Crystal	Symmetry	System	Functional	Remark	Result
zinc-blende GaAs	F-43m	Mg on Ga's site next to S on As's site, charge 0, atom: As with 3 Ga at 2.42 to 2.43 Å and 1 Mg at 2.55 Å, 2.5 Å from the defect	PBEsol ΔSCF on r2SCAN geometries	such values missed their lab check; one k-point can split like atoms by about 0.3 eV	As 3d core-level shift (CLS) referenced to the ideal bulk crystal -0.39 eV
As-terminated In0.5Ga0.5As(001) capped with Al2O3	-	As atom (bonded to 1 O at 2.00 Å, 1 Ga at 2.51 Å and 1 In at 2.70 Å; bonded to the added O; 1.1 Å into the In0.5Ga0.5As from the interface) at an As dangling bond (backed by one Al, one Ga and one In) with added OH (charge 0; 0.6 Å into the In0.5Ga0.5As from the interface) in a stack	PBEsol ΔSCF on HSE06 geometries	atoms' shifts narrowly missed their lab check; one small model of the interface; the alloy is an ordered stand-in	As 3d core-level shift relative to the same atom in the defect-free structure 0.22 eV; As 3d binding-energy shift excluding final-state screening, vs. the same atom with no defect 0.56 eV; final-state (screening) contribution to the As 3d binding energy shift relative to the same atom in the defect-free structure -0.34 eV